Q: What does SCC-DFTB+LJ (tight binding) give for C28H30O2S2 [P-1] (at 3 GPa) (remark: doubtful)?
A: The directionally averaged hole effective mass (harmonic mean) is 3.750 m_0.